Simulation summary

* Mg₈AgLu₂LiS₁₂ (C2, no. 5), element: Ag: r²SCAN, harmonic one-dimensional root-mean-square displacement of silver at 298 K from r2SCAN 0.142 Å